DFT results

| compound | case | functional | remark | IR intensity per cell summed over both in-plane directions [km/mol] |
|---|---|---|---|---|
| α-cristobalite SiO2(101) with 4.9 single silanols per nm² | band of the Si-O stretch of O bonded to Hf and Si (one mode per cell) at the reacting site before the step O-Hf(C5H5)(NMe2)(OH)* + H2O → O-Hf(C5H5)(OH)2* + HNMe2 (earlier: HfCp(NMe2)3 binds at O-H and loses NMe2 as HNMe2, then H2O replaces the grafted group's NMe2 with OH, releasing HNMe2), 1.6 nm² cell | DFT-PBEsol | not checked against measurements; rough, from few k-points | 12 |